First-principles data

Calculations on the gas-phase reaction AsH2(OtBu) → AsH2 + OtBu with PBE0-D3(BJ) yield a As-O distance to the leaving ligand in the reactant of 1.782 Å, a total Wiberg-Mayer bond order to the leaving ligand of 0.85, a relaxed force constant of the bond that breaks of 347 N/m, a Bader charge on the leaving ligand in the reactant of -0.59 e and an electronic dissociation energy to unrelaxed fragments of 282 kJ/mol. With PBE0-D3(BJ), we obtain for the gas-phase reaction AsH2(OSiMe3) → AsH2 + OSiMe3 a As-O distance to the leaving ligand in the reactant of 1.780 Å, a total Wiberg-Mayer bond order to the leaving ligand of 0.83, a relaxed force constant of the bond that breaks of 360 N/m, a Bader charge on the leaving ligand in the reactant of -0.61 e and an electronic dissociation energy to unrelaxed fragments of 336 kJ/mol. Calculations on the gas-phase reaction AsCl2(OtBu) → AsCl2 + OtBu with PBE0-D3(BJ) yield a As-O distance to the leaving ligand in the reactant of 1.729 Å, a total Wiberg-Mayer bond order to the leaving ligand of 0.93, a relaxed force constant of the bond that breaks of 399 N/m, a Bader charge on the leaving ligand in the reactant of -0.54 e and an electronic dissociation energy to unrelaxed fragments of 312 kJ/mol.